DFT results

formula & space group & case & method & remark & result \\
\hline
fluorite-type PtAl$_2$ & Fm$\bar{3}$m & single-crystalline, specularity parameter p = 0, average over crystal orientations & r²SCAN+SOC + a Boltzmann size-effect model & not checked against measurements; its bulk resistivity comes from a calculation that missed its lab check & square-wire resistivity at 295 K and 5 nm linewidth 24.5 μΩ cm; square-wire resistivity at 295 K and 10 nm linewidth 16.0 μΩ cm; square-wire resistivity at 295 K and 20 nm linewidth 11.7 μΩ cm; square-wire resistivity at 295 K and 50 nm linewidth 9.13 μΩ cm \\
Pd5AgP & P4/mmm & (101) top surface, current in that plane and perpendicular to [010], single crystal with fully diffuse surfaces & r²SCAN + a Boltzmann size-effect model & not checked against measurements; its bulk resistivity comes from a calculation that missed its lab check & square-wire resistivity at 295 K and 5 nm linewidth 35.4 μΩ cm; square-wire resistivity at 295 K and 10 nm linewidth 22.9 μΩ cm; square-wire resistivity at 295 K and 20 nm linewidth 16.4 μΩ cm \\